Calculated properties

When Co₅ZnAl₄ (C2/m, #12) is calculated with DFT-r2SCAN, the formation energy is -0.41 eV per atom.
We ran DFT-r2SCAN on Ca2(BH4)3Cl (C2221) and found that its formation energy is -0.58 eV per atom.
We ran DFT-r2SCAN on MgPd₂Ag (I4/mmm, #139) and found that its formation energy is -0.43 eV per atom.
When RbPaSe3 (R-3m) is calculated with DFT-PBEsol, the formation energy is -1.30 eV per atom.
We ran DFT-r2SCAN on Sr₂LuTaO₆ (R3̄, #148) and found that its formation energy is -3.48 eV per atom.
We ran r²SCAN+rVV10 on Na₃AgCu₂O₆ (Pmmm, #47) and found that its formation energy is -1.02 eV per atom.
When Na2MnKrI4 (I-42m) is calculated with DFT-r2SCAN, the formation energy is -0.98 eV per atom.
When KTi₂Cl₆ (P3̄1m, #162) is calculated with rev-vdW-DF2, the formation energy is -1.83 eV per atom.